First-principles data

Within r²SCAN with HSE06 band edges, the Ta3Au/F-terminated diamond(100) metal-semiconductor junction (remark: this method failed its lab check) is found to have an E_c − E_F at the interface of 0.87 eV and an E_F − E_v at the interface of 4.43 eV.
Within r²SCAN+rVV10, Pnma NiGe(101) on I4/mcm AgAuF4(112) (remark: this method failed a lab check: work of separation) is found to have a work of separation per unit area of 2.16 J/m².
HfO2(100) [Pca2_1] covered by ZnP2(001) [P4_32_12] was studied in r²SCAN+rVV10, where its work of separation per unit area equals 0.95 J/m², its minimum interfacial distance equals 2.03 Å and its dipole-induced potential shift at the interface equals -0.27 eV.
Within r²SCAN+rVV10, Cu2MgSiSe4(110) [Pmn2_1] covered by ZrO2(111) [Fm-3m] is found to have a work of separation per unit area of 0.62 J/m², a minimum interfacial distance of 1.92 Å and a dipole-induced potential shift at the interface of -0.42 eV.
Within r²SCAN+rVV10, AlGaAs2(100) [P-4m2] [zincblende (110)] covered by Ta(110) [Im-3m] is found to have a minimum interfacial distance of 2.48 Å and a dipole-induced potential shift at the interface of 0.67 eV.
Ta(100) [Im-3m] covered by MgO(100) [Fm-3m] was studied in r²SCAN+rVV10 (remark: this method missed its lab check), where its bulk static ε_r of the film material along the surface normal equals 9.38 and its bulk-crystal electronic permittivity of the film material in the film's out-of-plane direction equals 3.01.
Within r²SCAN+rVV10 with HSE06 band edges, a MgAl2Se4(0001) [R-3m]/ZnTiO3(0001) [R-3] heterostructure is found to have a VBO (MgAl2Se4 − ZnTiO3) of 1.46 eV and a CBO (MgAl2Se4 − ZnTiO3) of -1.34 eV.
a crystalline Ti3Zn/a-Al2O3 stack was studied in r²SCAN with HSE06 band edges (remark: a learned potential made the glass; doubtful), where its E_F − E_v at the interface equals 4.677 eV.
the Rh2Si/Si(100) metal-semiconductor junction, with Zr segregation was studied in r²SCAN with HSE06 band edges (remark: this method failed its lab check), where its E_c − E_F at the interface equals 0.62 eV and its E_F − E_v at the interface equals 0.50 eV.
NiB on c-BN(001) was studied in r²SCAN with HSE06 band edges (remark: this method failed its lab check), where its E_c − E_F at the interface equals 3.33 eV and its E_F − E_v at the interface equals 2.45 eV.
LaNi2(100) [Fd-3m] on SrSiO3(11-1) [C2/c] was studied in r²SCAN+rVV10 with HSE06 band edges (remark: this method failed a lab check: a barrier's change between two metals on one substrate), where its E_c − E_F at the interface equals 1.04 eV and its E_F − E_v at the interface equals 5.41 eV.
Within r²SCAN+rVV10 with HSE06 band edges, GeH on MoSi2N4 is found to have a CBO (GeH − MoSi2N4) of 0.395 eV.